1. Pd2Au8Al (space group C2/m), (100) surface, 20.7 Å film: EAM (force field) E$_{surf}$ 1.37 J/m^2
2. Ca2MgAu3Al4 (space group C222), In substituting for Al (site 1 of 3), 1 in 12: r2SCAN+SOC density of electronic states g(E) within roughly 0.4 eV on either side of the Fermi level 0.461 states/eV per atom
3. Ag1 In1 Mg2 S4(010) surface (space group No. 8), 6.1 Å thick layer: r2SCAN+D4 EA 4.11 eV
4. SrRh2Bi2 (space group P21/m): r2SCAN cell volume per atom 24.3 Å³/atom
5. Fe4 Ni1 Pt1(110) surface (space group No. 47), 4.2 Å thick layer: HSE06 work function Φ 4.72 eV
6. Br2 Nb1 S2 (space group No. 12): rVV10 cell volume per atom 24.8 Å³/atom
7. FeNi2S4 (space group I41/amd), neutral Ni-on-S antisite, 28-atom cell, from the pure elements: PET-OMat-S (machine-learned potential) defect formation enthalpy ΔH$_f$ 2.61 eV
8. Co3 Ru1(10$\bar{1}$0) surface (space group No. 164), 11.1 Å thick layer: PBEsol work function Φ 4.88 eV
9. Cu1 La6 Se5 (space group No. 12), neutral selenium monovacancy (site 1 of 3), 36-atom supercell, referenced to the pure elements: r2SCAN defect formation enthalpy ΔH$_f$ 5.12 eV
10. Al1 Pd6 Y1 (space group No. 123), neutral interstitial hydrogen atom, 32-atom supercell, referenced to the pure elements: optB88-vdW (remark: doubtful: it includes the strain energy of another functional's geometry) defect formation enthalpy ΔH$_f$ -0.17 eV
11. Mg5Zn3O8 (space group R-3m), Al substituting for Mg (site 1 of 3), 20% Al: r2SCAN+D3(BJ) calculated largest spacing between adjacent energy levels near the Fermi level 1.744 eV, calculated energy gap between occupied and unoccupied states 0.000 eV
12. Ba2 Cd2 Cu2 S5(100) surface (space group No. 12), 13.2 Å thick layer: r2SCAN VBM depth below vacuum 3.72 eV
13. Fe6 Ge2 Si1 (space group No. 157), neutral iron monovacancy (13-fold site), 27-atom supercell, referenced to the pure elements: MACE-MPA-0 (machine-learned potential) defect formation enthalpy ΔH$_f$ 0.86 eV
14. Ir10CoAu (space group C2/m): r2SCAN cell volume per atom 14.3 Å³/atom
15. Co2 Ga2 Sn1 (space group No. 164): HSE06 incompressibility 148 GPa
16. In8 S2 Se5 Te1, freestanding sheet: PBEsol (remark: doubtful) EA 4.29 eV
17. Cd6 S1 Se2 Te3 (space group No. 25), neutral interstitial copper atom, 24-atom supercell, referenced to the pure elements: HSE06 (remark: doubtful: it includes the strain energy of another functional's geometry) defect formation enthalpy ΔH$_f$ 1.79 eV
18. hexagonal LaBr3 (space group P63/m), Se substituting for Br, 1 in 18: r2SCAN lattice parameter a 8.094 Å, length of lattice vector c 4.510 Å, mean dopant–neighbour distance over the 11 closest atoms 3.469 Å, change in cell volume per atom 0.403 %
19. Hf1 Rh1 Si1, (100) slab, ~13 Å thick, outermost Hf replaced by Nb: HSE06 net spin moment 0.06 μ_B/atom
20. Mg2ZnO3 (space group Cmc21): SevenNet-l3i5 (machine-learned potential) enthalpy of formation -2.23 eV atom⁻¹
21. Hg2 Mg1 S3 (space group No. 8): PBEsol calculated bandgap energy 0.41 eV
22. TiV13Co2 (space group Cm), close pair: HSE06 density of electronic states g(E) within roughly 0.4 eV on either side of the Fermi level 0.857 states/eV per atom
23. NiCo2Ge2 (space group P-6m2), (11-20) surface, 5.8 Å film: HSE06 (remark: not the ground state; doubtful: it includes the strain energy of another functional's geometry) E$_{surf}$ 1.24 J/m^2
24. As1 P1, freestanding sheet: HSE06 EA 3.79 eV